Computed values

crystal; space group; functional; in-plane (ab) hole effective mass [m_e]
KTlCu2Cl6; R-3, no. 148; r2SCAN+rVV10; 4.0